Simulation summary

Fe-doped Σ5 (210)[001] symmetric tilt grain boundary of bcc Mo, substituting for Mo 0.6 Å from the boundary plane, one solute atom per 0.89 nm²
functional: r2SCAN
remark: this method missed its lab check
energy of the segregated solute minus that of the solute on a substitutional site in bulk Mo: -0.59 eV